Calculated properties

Within DFT (PBEsol), pyrochlore bismuth stannate (+4.5% (001) biaxial strain, out-of-plane dimension fixed) is found to have a direction-averaged in-plane stress σip (positive for tension) of 14.07 GPa.
Within DFT-LDA, BaCaHfTiO6 in I-4 (-4.5% biaxial strain in the (001) plane) is found to have a direction-averaged in-plane stress σip (positive for tension) of -16.25 GPa.